First-principles data

formula; case; functional; remark; ¹⁷O C_Q [MHz]
low-density non-crystalline InGaZnO4 (mass density 5.53 g/cm³); "O atom (bonded to 1 In, 1 Ga and 1 Zn; 3.32 Å from the defect) at interstitial H (charge -1; as H on metal; nearest metals In at 1.9 Å, In at 2.0 Å, In at 3.6 Å, In at 3.7 Å and In at 3.7 Å)"; LAK on r2SCAN geometries; "such values missed their lab check; a learned potential made the glass; usually not the lowest form at this charge"; -5.15